Calculated properties

formula & space group & case & theory & result \\
\hline
Al4C2Sn & R3m & - & PBE & volumetric mass density 3.770 g cm⁻³; average nearest-neighbour interatomic distance 2.163 Å; lattice parameter a 3.267 Å; unit-cell edge length c 35.83 Å; mean bond length between the Sn site and its 4 nearest neighbours 3.144 Å \\
Sn4C3Ge & Amm2 & - & r²SCAN & volumetric mass density 6.370 g cm⁻³; average nearest-neighbour interatomic distance 2.261 Å; lattice parameter a 3.739 Å; b 7.587 Å; unit-cell edge length c 10.72 Å; mean first-shell distance ⟨R⟩ for the Sn site 2.262 Å \\
HfSi4C5 & R3m & - & PBE & volumetric mass density 5.048 g cm⁻³; average nearest-neighbour interatomic distance 1.925 Å; lattice parameter a 3.171 Å; unit-cell edge length c 39.75 Å; mean bond length between the Hf site and its 4 nearest neighbours 2.115 Å \\
InGa5Al2As8 & Cm & - & PBE & volumetric mass density 4.750 g cm⁻³; average nearest-neighbour interatomic distance 2.494 Å; lattice parameter a 27.87 Å; b 4.092 Å; unit-cell edge length c 7.079 Å; conventional unit-cell parameter β 104.7 deg \\
Ta2Nb4C3 & C2/m & C2/m configuration, 44% heteroatomic pairs & LDA & volumetric mass density 10.51 g cm⁻³; average nearest-neighbour interatomic distance 2.165 Å; lattice parameter a 11.17 Å; b 3.089 Å; unit-cell edge length c 7.266 Å; conventional unit-cell parameter β 104.0 deg \\
Fe5Ni3Pt2 & R-3m & - & PBE & volumetric mass density 10.99 g cm⁻³; average nearest-neighbour interatomic distance 2.458 Å; lattice parameter a 4.165 Å; unit-cell edge length c 25.52 Å; mean first-shell distance ⟨R⟩ for the Ni site 2.647 Å \\
Pt3Zn3AlPb & Amm2 & - & PBE & volumetric mass density 12.48 g cm⁻³; average nearest-neighbour interatomic distance 2.595 Å; lattice parameter a 3.608 Å; b 8.741 Å; unit-cell edge length c 8.570 Å; mean bond length between the Pb site and its 10 nearest neighbours 3.006 Å \\
Ga2B2N3As & Pmm2 & - & rVV10 & volumetric mass density 3.896 g cm⁻³; average nearest-neighbour interatomic distance 1.728 Å; lattice parameter a 3.102 Å; b 7.036 Å; unit-cell edge length c 5.429 Å; mean bond length between the Ga site and its 3 nearest neighbours 1.800 Å \\